r²SCAN+rVV10 on r²SCAN geometries predicts that an excess La atom in non-crystalline InGaZnO4 (+3 charge state, Fermi level at the middle of the gap, averaged over supercells using the most stable site in each) (remark: not checked against measurements; a learned potential made the glass) has an E_sol vs. bulk La of -8.48 eV and an E_sol (ref. free La atom) of -12.70 eV. r²SCAN+rVV10 on r²SCAN geometries predicts that an extra Mo atom in amorphous TiO2 (charge +6, Fermi level at mid-gap, mean over cells' lowest sites) (remark: not checked against measurements; a learned potential made the glass) has an E_sol vs. bulk Mo of -5.21 eV and an E_sol (ref. free Mo atom) of -11.20 eV. r2SCAN gives interstitial Co in Ta4N5 [I4/m] (remark: not checked against measurements) an impurity formation energy of Co with μ_Co = E_bulk(Co) of 1.78 eV. PBEsol on rescaled r²SCAN geometries predicts that O bound to the Si vacancy in hexagonal dipalladium silicide [P-62m] (the lowest of the inequivalent Si sites, O next to 1 Si, host Si displaced off the lattice sites, including the vacancy's formation, O taken from H2O with release of H2, removed Si referred to the pure element) (remark: not checked against measurements) has a dissolution energy neglecting zero-point vibrations of 4.66 eV and a zero-point-corrected dissolution energy (zero-point term from r²SCAN) of 4.42 eV. RPBE on r²SCAN geometries gives Al on N's site in Mo2N [I41/amd] (remark: not checked against measurements; the host's order may not be its lowest; the perfect host can distort, which makes this less sure; the ideal crystal is unstable in this method) a heat of solution of aluminum (references: bulk Al, N2) of 4.78 eV. PBEsol on r²SCAN geometries predicts that a Rh dopant on a Ti site in orthorhombic titanium disilicide [Fddd] (remark: not checked against measurements) has a dissolution energy of Rh with elemental bulk Rh and Ti as reference states of 0.58 eV. PBEsol on r²SCAN geometries predicts that Mo at a substitutional site in cubic iridium [Fm-3m] (remark: not checked against measurements) has an impurity formation energy of Mo with μ_Mo = E_bulk(Mo) of -1.31 eV. PBEsol on rescaled r²SCAN geometries predicts that S bound to the Al vacancy in tetragonal copper dialuminide [I4/mcm] (S adjacent to 4 Al and 2 Cu, including the cost of creating the Al vacancy, relative to gas-phase S2 and pure aluminum) (remark: not checked against measurements) has a dissolution energy neglecting zero-point vibrations of -0.32 eV and a zero-point-corrected dissolution energy (zero-point term from r²SCAN) of -0.30 eV. r²SCAN+rVV10 on rescaled r²SCAN geometries gives O in an interstitial position in tetragonal Al1 N2 Ti1 [I41/amd] (most stable site, O takes a site of N and pushes that atom out, O next to 2 Al and 3 Ti and 1 N, host N displaced off the lattice sites, O taken from O2 gas) (remark: not checked against measurements) a dissolution energy neglecting zero-point vibrations of 0.47 eV and a zero-point-corrected dissolution energy (zero-point term from r²SCAN) of 0.50 eV. PBEsol on rescaled r²SCAN geometries predicts that Cl in an interstitial position in cubic molybdenum [Im-3m] (lowest-energy site, Cl referenced to gas-phase Cl2) (remark: not checked against measurements) has a dissolution energy neglecting zero-point vibrations of 5.78 eV and a zero-point-corrected dissolution energy (zero-point term from r²SCAN) of 5.84 eV. r²SCAN on r²SCAN+rVV10 geometries gives one Kr atom in amorphous HfO2 (at one cell's lowest site, centred 1.68 Å from the nearest atom of the undisturbed glass, closest contact Kr to O 2.65 Å) (remark: not checked against measurements; a learned potential made the glass; bonds of the glass change) a binding energy of the dissolved species in the host (free gas as zero, negative if bound) of 2.71 eV. r2SCAN predicts that an extra Al atom in amorphous sp²-bonded BN (+3 charge state, Fermi level at the middle of the gap, averaged over supercells using the most stable site in each) (remark: not checked against measurements; the glass is a bond-switching model; the glass settled further in some cells) has an E_sol vs. bulk Al of 0.74 eV and an E_sol (ref. free Al atom) of -2.85 eV.